First-principles data

* cristobalite-like GeSe2 [I-42d], Sr incorporated on the Ge sublattice: DD-RSH-CAM Sr–Se nearest-neighbour bond length for charge +4 3.03 angstrom, Sr off-site displacement, q = +4 2.42 angstrom, Sr–Se nearest-neighbour bond length for charge +2 2.89 angstrom, Sr off-site displacement, q = +2 2.07 angstrom, Sr–Se nearest-neighbour bond length for charge 0 2.83 angstrom, Sr off-site displacement, q = 0 2.54 angstrom